According to PBEsol on HSE06 geometries, a vanadium substitutional on Si in zinc blende SiC (3C polytype, charge 0, spin 1/2, about D2d symmetry, nucleus: C with 4 Si at 1.88 to 1.89 Å, 4.76 Å from the atom with the most spin, mean of 8 alike) (remark: not a gapped ground state in this method) has an isotropic ¹³C hyperfine coupling a of 4.24 MHz, an axial ¹³C hyperfine coupling b (A∥ = a + 2b) of 0.12 MHz and a net spin on the atom (in its Voronoi cell) of 0.001 electrons. At the PBEsol on HSE06 geometries level, O on C's site next to O on C's site in C [Fd-3m] (charge -1, spin 1/2, about Cs symmetry, nucleus: C with 4 C at 1.53 to 1.55 Å, 2.33 Å from the atom with the most spin, mean of 2 alike) shows an isotropic ¹³C hyperfine coupling a of 32.0 MHz, an axial ¹³C hyperfine coupling b (A∥ = a + 2b) of 2.75 MHz and a net spin on the atom (in its Voronoi cell) of 0.026 electrons.